| Crystal | System | Functional | Remark | Maximum of the total ionization cross section σ_ion(E) for electron collisions [Å²] |
|---|---|---|---|---|
| gaseous SnF2(OH)2 | name: difluorodihydroxotin | binary-encounter-Bethe (BEB) theory on Hartree-Fock orbitals with an ωB97M-V threshold | this method missed its lab check | 8.08 |
| gaseous BH | name: boron monohydride | binary-encounter-Bethe (BEB) theory on G0W0 levels//ωB97X-D3(BJ) | this method missed its lab check | 2.89 |